DFT results

| Compound | Space group | Case | measured | Functional | Remark | Surface energy [J/m²] |
|---|---|---|---|---|---|---|
| Hg3Zn2CdS3Se3 (10-10) surface | P31m, trigonal | slab thickness = 12.4 Å | - | DFT-PBEsol | - | 0.26 |
| AuCuSb2 (10-10) surface | P-3m1, trigonal | slab thickness = 14.8 Å | - | DFT (LDA) | doubtful: it includes the strain energy of another functional's geometry | 0.63 |
| WMoN2 | P63/mmc | (11-20) surface, 7.0 Å film | - | DFT (LDA) | - | 2.86 |
| cotunnite (lead chloride) | Pnma, orthorhombic | (010) facet, slab thickness = 4.5 Å | - | WC | doubtful: it includes the strain energy of another functional's geometry | 0.11 |
| Zr3N2 (0001) surface | R-3c, rhombohedral | slab thickness = 5.2 Å | - | DFT-r2SCAN | doubtful: it includes the strain energy of another functional's geometry | 2.59 |
| cristobalite silica (100) surface | P41212, tetragonal | slab thickness = 10.1 Å | SiO2 (amorphous): mean surface energy = 0.27 J/m² (surface enthalpy) | DFT-r2SCAN | doubtful: it includes the strain energy of another functional's geometry | 2.16 |
| ordered GaP0.5Sb0.5 (11-20) surface | P3m1, trigonal | slab thickness = 8.1 Å | - | DFT-r2SCAN | - | 0.45 |
| CsRb | P21/m | (010) surface, 8.4 Å film | - | DFT-PBE | - | 0.16 |